Simulation summary

[r2SCAN+rVV10 with HSE06 band edges] ordered Mg₀.₅Zn₀.₅Se (R3m), Se monovacancy, site 3a: 0 0 0.13 (remark: further charges may be stable): (+2/0) defect level above the top of the valence band = 1.72 eV, (+2/0) defect level below the bottom of the conduction band = 1.05 eV, (0/−2) defect level above the top of the valence band = 2.64 eV, (0/−2) defect level below the bottom of the conduction band = 0.12 eV
[r2SCAN] CdGa₄P₄S (R3m), (011̄20) surface, CdGa₄P₄ termination above S, from the bulk band edges: E_vac − E_VBM = 5.50 eV
[r2SCAN with HSE06 band edges] Bi6ZnO7(PO4)2 (C2), interstitial H, in the growth that favours it most: energy of defect formation with the Fermi level at the gap centre = 0.05 eV
[r2SCAN with HSE06 band edges] rock-salt YN (Fm-3m), Pm on Y's site, in the growth that favours it most: energy of defect formation with the Fermi level at the gap centre = 0.16 eV